r2SCAN gives tetragonal Zr$_3$Pd$_4$Bi$_4$ (I-42m) (at T = 600 K) a wavenumber below which vibrational modes carry 50% of the heat current of 32 1/cm and a wavenumber below which vibrational modes carry 90% of the heat current of 69 1/cm.